Calculated properties

Crystal & System & Theory & Remark & Binding energy (positive if bound) relative to 2 separate atoms of interstitial H 3.8 Å into the amorphous HfO2, Fermi level at the VBM of amorphous HfO2 [eV] \\
\hline
O vacancy with 2 added H atoms near the amorphous HfO2/amorphous SiO2 interface & 2.0 Å into the a-HfO2 from interface 1 & DFT-r2SCAN & one site in one model; the defect moves or rebonds away from this site; a lower structure may be missing; the passivant doesn't stay bonded at the defect; an unsure charge correction; not checked against measurements & -1.84 \\